Calculated properties

[r²SCAN+rVV10] monoclinic KNa₂Tl₃Cl₆ in C2/m: energy above hull = 36 meV/atom, cohesive energy = 3.18 eV/atom, density = 4.49 g/cm³, formation energy with spin-orbit coupling = -1.624 eV/atom
[r2SCAN] Li2AgCl3 in Fdd2: formation energy = -1.58 eV/atom
[r2SCAN] monoclinic V₅Ni₇ in C2/m: states at the Fermi level per eV per atom of its element (V 3d) = 0.96, states at the Fermi level per eV per atom of its element (Ni 3d) = 0.55
[r²SCAN+U] AgNiRuF6 in P-31c: shear modulus = 16.2 GPa, Young's modulus = 44.5 GPa, Poisson ratio = 0.37, density = 4.99 g/cm³, hydrostatic bulk modulus = 52.4 GPa, universal anisotropy index = 0.68